Computed values

* surface reaction CH₂CHCHCH₂_ads → CH₂CHCHCH_ads + H_ads on single-crystal Ir(100): harmonic transition-state theory on rev-vdW-DF2 (remark: this method missed its lab check on barriers) decadic logarithm of the forward rate coefficient in s⁻¹ at 200 °C 9.9, decadic logarithm of the forward rate coefficient in s⁻¹ at 300 °C 10.4, decadic logarithm of the forward rate coefficient in s⁻¹ at 400 °C 10.7, common logarithm of the rate constant of the back reaction in s⁻¹ per site, at 300 °C and unit coverages 7.0, log10 of the reactive sticking coefficient at 300 °C 0.0
* reaction (Cp)* → cyclo[CCHCHCHCH]* + H* on Si-terminated NiSi2(111) precovered with 7.8 O per nm², 1.15 nm² cell: harmonic transition-state theory on optB88-vdW//rev-vdW-DF2 (remark: the same calculation in rev-vdW-DF2 missed its lab check on clean surfaces' barriers; the surface itself rearranges; the layer rearranges into a lower form than its reference; the layer has a lower arrangement that the search missed; counts from the reactant's rearranged layer; the search may have missed a lower arrangement of the layer; may include a further rebuilding of the surface; may be too fast, as any rise to the separated fragments isn't counted) decadic logarithm of the forward rate coefficient in s⁻¹ at 200 °C -1.3, decadic logarithm of the forward rate coefficient in s⁻¹ at 300 °C 1.3, decadic logarithm of the forward rate coefficient in s⁻¹ at 400 °C 3.1
* reaction Ni(dmap)2* + H* → Ni(dmap)* + Hdmap* on Al-terminated Ni2Al3(10-11), Hdmap: 1-dimethylamino-2-propanol, dmap: 1-dimethylamino-2-propoxide: harmonic transition-state theory on optB88-vdW//rev-vdW-DF2 (remark: the same calculation in rev-vdW-DF2 missed its lab check on barriers; the barrier may be far too high, as the path may not begin at the reactant's lowest pose; an earlier saddle may be higher) 200 °C forward rate constant per site at unit coverages, log10(k/s⁻¹) -6.9, 300 °C forward rate constant per site at unit coverages, log10(k/s⁻¹) -3.4, 400 °C forward rate constant per site at unit coverages, log10(k/s⁻¹) -0.9, common logarithm of the rate constant of the back reaction in s⁻¹ per site, at 300 °C and unit coverages 5.1
* loss of one H atom from adsorbed SiH(CH₃)₃ to the Mo(110) surface, leaving Si(CH₃)₃* and H*, at an oxygen precoverage of 10.7 atoms per nm², 1.12 nm² cell: harmonic transition-state theory on optB88-vdW//rev-vdW-DF2 (remark: the same calculation in rev-vdW-DF2 missed its lab check on clean surfaces' barriers; the layer has a lower arrangement that the search missed; the barrier may be too high, as the path starts above the reactants' lowest state; the saddle has no imaginary mode on a rigid slab; may be too fast, as any rise to the separated fragments isn't counted) decadic logarithm of the forward rate coefficient in s⁻¹ at 200 °C 1.9, decadic logarithm of the forward rate coefficient in s⁻¹ at 300 °C 3.6, decadic logarithm of the forward rate coefficient in s⁻¹ at 400 °C 4.9
* reaction Ru(dmpd)2* → Ru(dmpd)* + dmpd* on Ru(10-11), dmpd: 2,4-dimethylpentadienyl: harmonic transition-state theory on optB88-vdW//rev-vdW-DF2 (remark: the same calculation in rev-vdW-DF2 missed its lab check on barriers; the path may rise further; only an estimate, as no saddle converged) decadic logarithm of the forward rate coefficient in s⁻¹ at 200 °C 10.7, decadic logarithm of the forward rate coefficient in s⁻¹ at 300 °C 11.1, decadic logarithm of the forward rate coefficient in s⁻¹ at 400 °C 11.3, common logarithm of the rate constant of the back reaction in s⁻¹ per site, at 300 °C and unit coverages -21.3
* the reaction SiHCl2* → SiHCl* + Cl* on Rh(100): harmonic transition-state theory on RPBE//rev-vdW-DF2 (remark: further bonds break past the saddle) decadic logarithm of the forward rate coefficient in s⁻¹ at 200 °C 12.0, decadic logarithm of the forward rate coefficient in s⁻¹ at 300 °C 12.1, decadic logarithm of the forward rate coefficient in s⁻¹ at 400 °C 12.1, common logarithm of the rate constant of the back reaction in s⁻¹ per site, at 300 °C and unit coverages 6.5
* dissociation CH₃* → CH₂* + H* on the mixed Al/Sc-terminated Al₃Sc(111) surface precovered with 8.6 CH₃ per nm², 1.16 nm² cell: harmonic transition-state theory on optB88-vdW//rev-vdW-DF2 (remark: the same calculation in rev-vdW-DF2 missed its lab check on clean surfaces' barriers) decadic logarithm of the forward rate coefficient in s⁻¹ at 200 °C 2.6, decadic logarithm of the forward rate coefficient in s⁻¹ at 300 °C 4.4, decadic logarithm of the forward rate coefficient in s⁻¹ at 400 °C 5.7, common logarithm of the rate constant of the back reaction in s⁻¹ per site, at 300 °C and unit coverages 1.6
* conversion of Cu(acac)2* to co-adsorbed Cu(CH₃C(O)CHC(CH₂)O)(acac)* and H* on Al-terminated θ-phase CuAl₂(001) covered beforehand with 1.6 CH₃CH(CH₂)CH₃ per nm², 1.83 nm² cell, acac: acetylacetonate: harmonic transition-state theory on optB88-vdW//rev-vdW-DF2 (remark: the same calculation in rev-vdW-DF2 missed its lab check on clean surfaces' barriers; the surface itself rearranges; a bond is so stretched that an adsorbate may be little more than its pieces; the layer rearranges into a lower form than its reference; an adsorbed state may be short-lived; it may split as it lands; counts from the reactant's rearranged layer; may be too fast, as any rise to the separated fragments isn't counted) decadic logarithm of the forward rate coefficient in s⁻¹ at 200 °C 3.0, decadic logarithm of the forward rate coefficient in s⁻¹ at 300 °C 4.5, decadic logarithm of the forward rate coefficient in s⁻¹ at 400 °C 5.7
* surface reaction CH₃CH(CH₃)O_ads → CH₃CH(CH₂)O_ads + H_ads on C54-type TiSi₂(131) terminated by both Si and Ti atoms (axis convention a < b < c): harmonic transition-state theory on r2SCAN+rVV10//rev-vdW-DF2 (remark: the same calculation in rev-vdW-DF2 missed its lab check on barriers) decadic logarithm of the forward rate coefficient in s⁻¹ at 200 °C -1.2, decadic logarithm of the forward rate coefficient in s⁻¹ at 300 °C 1.1, decadic logarithm of the forward rate coefficient in s⁻¹ at 400 °C 2.7, common logarithm of the rate constant of the back reaction in s⁻¹ per site, at 300 °C and unit coverages 2.4
* the reaction CH2C* → CHC* + H* on Al-terminated NiAl(100): harmonic transition-state theory on optB88-vdW//rev-vdW-DF2 (remark: the same calculation in rev-vdW-DF2 missed its lab check on barriers) decadic logarithm of the forward rate coefficient in s⁻¹ at 200 °C 5.0, decadic logarithm of the forward rate coefficient in s⁻¹ at 300 °C 6.4, decadic logarithm of the forward rate coefficient in s⁻¹ at 400 °C 7.4, common logarithm of the rate constant of the back reaction in s⁻¹ per site, at 300 °C and unit coverages 4.2
* NbCl₅* ⟶ NbCl₄* + Cl* on a 7.8 nm⁻² Cl-precovered, Si-terminated NbSi₂(101̄2) surface, 1.53 nm² cell: harmonic transition-state theory on rev-vdW-DF2 (remark: this method missed its lab check on clean surfaces' barriers; the surface itself rearranges; the layer has a lower arrangement that the search missed; the saddle has no imaginary mode on a rigid slab; the layer rearranges into a higher form than its reference, and a lower one may exist; may be too fast, as any rise to the separated fragments isn't counted) decadic logarithm of the forward rate coefficient in s⁻¹ at 200 °C -15.0, decadic logarithm of the forward rate coefficient in s⁻¹ at 300 °C -10.7, decadic logarithm of the forward rate coefficient in s⁻¹ at 400 °C -7.6
* reaction Hf(cyclo[C(CH2)CHCHCHCH])(CH3O)(MeCp)(CH3)* → Hf(CH3O)(MeCp)(CH3)* + cyclo[C(CH2)CHCHCHCH]* on Hf/N-terminated HfN(100): harmonic transition-state theory on r2SCAN+rVV10//rev-vdW-DF2 (remark: the same calculation in rev-vdW-DF2 missed its lab check on barriers; an adsorbate's ring lies on the surface, and has nearly left its metal; the saddle has no imaginary mode on a rigid slab) decadic logarithm of the forward rate coefficient in s⁻¹ at 200 °C 9.0, decadic logarithm of the forward rate coefficient in s⁻¹ at 300 °C 9.8, decadic logarithm of the forward rate coefficient in s⁻¹ at 400 °C 10.4
* surface reaction Co(CH₂CHCH₂)(CO)₃(ads) + H(ads) → Co(CO)₃(ads) + CH₃CHCH₂(ads) on Co(0001): harmonic transition-state theory on r2SCAN+rVV10//rev-vdW-DF2 (remark: the same calculation in rev-vdW-DF2 missed its lab check on barriers; a ligand is bound by another atom than usual; its magnetic state may differ from rev-vdW-DF2's) 200 °C forward rate constant per site at unit coverages, log10(k/s⁻¹) 1.5, 300 °C forward rate constant per site at unit coverages, log10(k/s⁻¹) 3.6, 400 °C forward rate constant per site at unit coverages, log10(k/s⁻¹) 5.1, common logarithm of the rate constant of the back reaction in s⁻¹ per site, at 300 °C and unit coverages 0.2
* the reaction AlH(CH3)2Cl* → AlH(CH3)Cl* + CH3* on Al/Ru-terminated RuAl(110): harmonic transition-state theory on r2SCAN+rVV10//rev-vdW-DF2 (remark: the same calculation in rev-vdW-DF2 missed its lab check on barriers; only an estimate, as no saddle converged; the slab's lower magnetic state isn't used; further bonds break past the saddle) decadic logarithm of the forward rate coefficient in s⁻¹ at 200 °C 12.0, decadic logarithm of the forward rate coefficient in s⁻¹ at 300 °C 12.2, decadic logarithm of the forward rate coefficient in s⁻¹ at 400 °C 12.3, common logarithm of the rate constant of the back reaction in s⁻¹ per site, at 300 °C and unit coverages 4.9
* elementary step MoO₂Br₂* → MoO₂Br* + Br* on the Si termination of tetragonal MoSi₂(112) at 8.1 nm⁻² Cl precoverage, 1.24 nm² cell: harmonic transition-state theory on rev-vdW-DF2 (remark: this method missed its lab check on clean surfaces' barriers; the surface itself rearranges; an adsorbed state may be short-lived; the layer has a lower arrangement that the search missed; the barrier may be far too high, as the path may not begin at the reactant's lowest pose; the saddle has no imaginary mode on a rigid slab; the layer rearranges into a higher form than its reference, and a lower one may exist; may include a further rebuilding of the surface; may be too fast, as any rise to the separated fragments isn't counted) decadic logarithm of the forward rate coefficient in s⁻¹ at 200 °C -5.1, decadic logarithm of the forward rate coefficient in s⁻¹ at 300 °C -2.3, decadic logarithm of the forward rate coefficient in s⁻¹ at 400 °C -0.2
* the reaction Al(CH3)BrCl* → AlBrCl* + CH3* on Al-terminated D023-ZrAl3(110): harmonic transition-state theory on rev-vdW-DF2 (remark: this method missed its lab check on barriers) decadic logarithm of the forward rate coefficient in s⁻¹ at 200 °C 8.8, decadic logarithm of the forward rate coefficient in s⁻¹ at 300 °C 9.4, decadic logarithm of the forward rate coefficient in s⁻¹ at 400 °C 9.8, common logarithm of the rate constant of the back reaction in s⁻¹ per site, at 300 °C and unit coverages 11.6, log10 of the reactive sticking coefficient at 300 °C 0.0